{"formula": "amorphous In-Ga-Zn oxide (In:Ga:Zn = 1:1:2)", "case": "O atom (bonded to 2 In and 2 Zn; to 2 In and 1 Zn without the defect; 2.89 Å from the defect) at an O vacancy (charge +2; the missing O was bonded to 2 In and 2 Zn; nearest metals Zn at 2.0 Å, In at 2.4 Å, In at 2.4 Å, Zn at 3.0 Å and Ga at 3.4 Å)", "xc": "r2SCAN meta-GGA", "remark": "not checked against measurements; a learned potential made the glass; includes a lasting rearrangement of the glass; without the cell's charged background, about 0.2 eV higher per unit of positive charge; with the core hole its sign may differ", "initial-state O 1s core-level binding energy shift relative to the O average in the defect-free film [eV]": 0.20, "initial-state contribution to the O 1s binding energy shift, referenced to the same atom with no defect present [eV]": 0.82}
{"formula": "cyclo[CCCHCHCH] adsorbed on Al/Co-terminated CoAl(110)", "xc": "rev-vdW-DF2", "remark": "this method missed its lab check", "E_form using CH4 gas and H2 gas as references [eV]": 5.87}
{"formula": "Zr→Ni substitution (Zr in place of Ni) at the Σ3 (112)[1-10] symmetric tilt GB in CsCl-structure NiAl", "case": "1 solute atom per 0.80 nm²", "xc": "r2SCAN meta-GGA", "remark": "not checked against measurements", "Rice-Wang embrittlement energy per solute atom, signed negative for embrittlers and positive for cohesion enhancers, solute at its lowest-energy site on either fracture surface [eV]": -1.66, "change in work of separation per unit area (solute at its most stable site on either fracture surface) [J/m2]": -0.33, "surface segregation energy from a substitutional site in bulk NiAl, solute at its most stable site on either fracture surface (negative if bound) [eV]": -2.62}
{"formula": "gas-phase dissociative electron attachment e⁻ + PH2(OtBu) → PH(OtBu)⁻ + H", "xc": "r²SCAN-D4//ωB97X-D3(BJ)", "remark": "not checked against measurements", "thermochemical threshold E_th(0 K) [eV]": 2.39}
{"formula": "gaseous Sc(OH)", "case": "name: hydroxoscandium", "xc": "PBE0-D3(BJ)//ωB97X-D3(BJ)", "remark": "not checked against measurements", "first adiabatic ionization energy [eV]": 6.10, "E(neutral) − E(anion) with both at the neutral equilibrium geometry [eV]": 0.47, "electron affinity (adiabatic) [eV]": 0.59, "anion VDE [eV]": 0.72}
{"formula": "amorphous 1:2:1 indium-gallium-zinc oxide", "case": "O atom (bonded to 2 In and 1 Ga; 1.69 Å from the defect) at interstitial H (charge +1; as a hydroxyl; nearest metals Zn at 2.4 Å, Ga at 2.4 Å, In at 2.4 Å, Ga at 2.8 Å and In at 2.8 Å)", "xc": "HSE06 on r²SCAN geometries", "remark": "such values missed their lab check; a learned potential made the glass", "¹⁷O quadrupole coupling constant (C_Q) [MHz]": 4.84}
{"formula": "amorphous SiOCN with 11 at.% H (Si40O40N18C10H14 model)", "case": "reaction Si-N + HCl → Si-Cl + H-N of one molecule with one Si-N bond, minimum over the sampled bonds of this type", "xc": "r²SCAN on r²SCAN+rVV10 geometries", "remark": "the same calculation in r2SCAN+rVV10 missed its lab check on reaction energies; the glass is a bond-switching model", "energy of the product minus that of the free molecule plus the empty glass [eV]": -0.85}
{"formula": "Ge_2O≡Ge dangling bond near the Ge(001)/Al2O3 interface", "case": "0.3 Å into the Ge from interface 2, the lower (001) face of Ge against Al2O3, total charge +1, reaction: Ge-H → bare Ge + H in a nearby bond", "xc": "r²SCAN + harmonic transition-state theory", "remark": "one path at one site in one model; a route with other bond changes is lower; a carrier stays in the bands, so the reacting atoms have another charge; only H's modes are counted; no tunnelling; not checked against measurements", "hydrogen/deuterium rate ratio of the forward reaction at 125 °C": 2.1, "hydrogen/deuterium rate ratio of the forward reaction at 400 °C": 1.7, "k_H/k_D for the reverse reaction at 125 °C": 1.7, "k_H/k_D for the reverse reaction at 400 °C": 1.5}
{"formula": "amorphous Al2O3 with 7.2 OH per nm²", "case": "reaction O-H* + Hf(MeCp)2Me(OMe) → O-Hf(MeCp)2(OMe)* + CH4 (Hf(MeCp)2Me(OMe) = methoxo(methyl)bis(methylcyclopentadienyl)hafnium), 2.22 nm² cell", "xc": "ωB97M-V//r²SCAN+rVV10", "remark": "not checked against measurements; one patch of a glass that a learned potential made; the slab has a lower form", "adsorbed-product state energy with respect to the isolated reactants [eV]": -2.71, "reaction energy including product desorption, relative to the separated reactants [eV]": -2.41, "byproduct desorption energy, E_des [eV]": 0.30}
{"formula": "Si(110), with one H on each top Si atom", "case": "etch step (*Si)(*SiH)SiCl2 → the surface without it + SiCl2(g) (SiCl2 leaving; once the site has reacted with 1 HCl), 1.25 nm² cell", "xc": "r²SCAN+rVV10", "remark": "this method missed its lab check on desorption", "ΔE_rxn (to separated products) [eV]": 1.46, "energy required to desorb the volatile reaction product [eV]": 0.43}
{"formula": "clean Ru(0001)", "case": "reaction [C2H3O2]* + HfCp(NMe2)3 → NMe2* + [C2H3O2]Hf(C5H5)(NMe2)2* (HfCp(NMe2)3 = (cyclopentadienyl)tris(dimethylamido)hafnium) at a full inhibitor layer of acetic acid (bound by AcOH → C2H3O2* + ½ H2; 7.6 per nm²), less one molecule per cell,, surface cell area 1.57 nm², p = 10 Pa", "xc": "transition-state theory on r²SCAN+rVV10", "remark": "not checked against measurements; from a constrained structure, not a true saddle; with estimated vibrations", "log10(ν / s⁻¹) of the reaction out of the adsorbed state at 250 °C": 8.4, "lg(k/s⁻¹) for the reaction starting from the adsorbed state, 250 °C": -26.6}
{"formula": "amorphous InZnO_x (In/Zn = 1/5)", "case": "Zn atom (with a share of the trapped electrons; neighbours O at 1.95, 1.99 and 2.02 Å; nearest metal Zn at 2.44 Å; 3.89 Å from the defect) at an O vacancy holding one H (charge -1; as H on metal; the missing O was bonded to 4 Zn; nearest metals Zn at 1.8 Å, Zn at 1.9 Å, Zn at 2.1 Å, Zn at 2.7 Å and Zn at 3.1 Å)", "xc": "LAK on r²SCAN geometries", "remark": "such values missed their lab check; a learned potential made the glass; it may ionize in a larger cell; metals trap two of the electrons, and in HSE06 such forms are almost never as stable as charge +1", "C_Q (e²qQ/h) of ⁶⁷Zn [MHz]": 25.1, "η_Q": 0.26}